Simulation summary

- YNi<sub>4</sub>As<sub>2</sub> (P4<sub>2</sub>/mnm, tetragonal), (001)-oriented surface, slab thickness = 5.6 Å: HSE06 work function 4.1 eV
- Zr2Zn3 (Fdd2), (100) surface, 4.6 Å film: optPBE-vdW work function 4.3 eV
- Ru4Ni (Immm), (001) surface, 13.1 Å film: HSE06 work function 4.3 eV
- TaNbC2 (R3m), (11-20) surface, 9.3 Å film: HSE06 work function 3.9 eV
- V7Co6 (R-3m), (10-11) surface, 11.9 Å film: r2SCAN work function 4.4 eV
- MoPd<sub>2</sub>Ge<sub>3</sub> (Pmc2<sub>1</sub>, orthorhombic), (010)-oriented surface, slab thickness = 9.3 Å: HSE06 work function 4.2 eV
- In4PAs3 (R-3m), (10-10) surface, 5.7 Å film: HSE06 work function 4.6 eV
- Nb<sub>2</sub>Au<sub>3</sub> (I4/mmm, tetragonal), (110)-oriented surface, slab thickness = 6.1 Å: HSEsol work function 4.5 eV
- La<sub>6</sub>AuAg<sub>2</sub> (P-3m1, trigonal), (10-11)-oriented surface, slab thickness = 8.5 Å: LDA work function 2.9 eV
- Y<sub>6</sub>RuRh<sub>5</sub> (Cmmm, orthorhombic), (010)-oriented surface, slab thickness = 7.2 Å: SOGGA work function 3.8 eV
- AuBi, film with its surfaces parallel to the (110) planes, ~10 Å thick, outermost Au replaced by Cu: PBEsol work function 4.3 eV
- Ti<sub>5</sub>MoZn<sub>4</sub> (P4/mmm, tetragonal), (110)-oriented surface, slab thickness = 8.9 Å: HISS work function 4.4 eV